Q: What does LDA+U give for delafossite PdCoO2?
A: The electronic DOS in a window of about ±0.4 eV centered on the Fermi energy is 0.167 states/eV per atom.

Q: What does DFT-r2SCAN give for barium zirconium ruthenium oxide (Ba2ZrRuO6) (P4/mmm)?
A: The electronic DOS in a window of about ±0.4 eV centered on the Fermi energy is 0.201 states/eV per atom, the spin polarization near the Fermi level is -74.51 % and the maximum local spin moment is 1.175 μB.

Task: estimate the DFT-PBEsol result for strontium zirconium ruthenium oxide (Sr2ZrRuO6) (I4/m).
Answer: electronic DOS in a window of about ±0.4 eV centered on the Fermi energy 0.295 states/eV per atom, spin polarization near the Fermi level -59.89 % and maximum local spin moment 1.388 μB

Q: What does DFT-PBE give for Ti2VCN2 (P3m1)?
A: The electronic DOS in a window of about ±0.4 eV centered on the Fermi energy is 0.442 states/eV per atom.

Q: What does DFT (LDA) give for TaMoSe3Te (P3m1) (remark: doubtful)?
A: The electronic DOS in a window of about ±0.4 eV centered on the Fermi energy is 0.439 states/eV per atom.

Q: What does vdW-DF-C09 give for Hf at the Ta position (next to 2 As and 4 P) in ordered TaAs0.5P0.5 (Imm2) (5.56% Hf)?
A: The electronic DOS in a window of about ±0.4 eV centered on the Fermi energy is 0.228 states/eV per atom.

Q: What does DFT (LDA) give for tantalum tungsten sulfide (TaWS4) (P-6m2) (under +1% of biaxial strain in the (0001) plane) (remark: doubtful: the average over energy may be far from the value at the Fermi level itself, and can even change the other way)?
A: The electronic DOS in a window of about ±0.4 eV centered on the Fermi energy is 0.322 states/eV per atom.

Q: What does PBE+SOC give for C15 CaPt2 (Fd-3m)?
A: The electronic DOS in a window of about ±0.4 eV centered on the Fermi energy is 0.569 states/eV per atom.

Q: What does revPBE give for Sr4Nb2TiPbO12 (P4/mmm)?
A: The electronic DOS in a window of about ±0.4 eV centered on the Fermi energy is 0.143 states/eV per atom.

Task: estimate the DFT-PBEsol result for Sn at the Sb position (next to 1 Al and 3 B) in AlBSb2 (P3m1) (1 in 18).
Answer: electronic DOS in a window of about ±0.4 eV centered on the Fermi energy 0.118 states/eV per atom

Task: estimate the DFT-r2SCAN result for a neutral vacant W site in W-Nb compound WNb2 (P-3m1) (under +1% of biaxial strain in the (0001) plane ({111} on the underlying cubic axes), 27-atom cell).
Answer: electronic DOS in a window of about ±0.4 eV centered on the Fermi energy 0.973 states/eV per atom

Task: estimate the DFT-r2SCAN result for a neutral vacant Mo site (site 1 of 2) in ordered W0.4Mo0.6 (C2/m) (25-atom cell).
Answer: electronic DOS in a window of about ±0.4 eV centered on the Fermi energy 0.532 states/eV per atom

Q: What does DFT-PBE give for hafnium tungsten oxide (HfW3O8) (C2/m)?
A: The electronic DOS in a window of about ±0.4 eV centered on the Fermi energy is 0.422 states/eV per atom.

Q: What does DFT-r2SCAN give for the Mg-Be-Au compound MgBe4Au3 (R3)?
A: The electronic DOS in a window of about ±0.4 eV centered on the Fermi energy is 0.196 states/eV per atom.

Q: What does rev-vdW-DF2 give for TaSiC2 (P3m1)?
A: The electronic DOS in a window of about ±0.4 eV centered on the Fermi energy is 0.250 states/eV per atom.

Task: estimate the AM05 result for Hf2ZrTiN4 (P-1).
Answer: electronic DOS in a window of about ±0.4 eV centered on the Fermi energy 0.364 states/eV per atom